DFT results

Task: estimate the WC result for PtZn7Ni (Fmm2).
Answer: density of states within about 0.2 eV of the Fermi energy 0.313 states/eV per atom

Task: estimate the rSCAN result for ZrCoGa5 (P4/mmm).
Answer: density of states within about 0.2 eV of the Fermi energy 0.338 states/eV per atom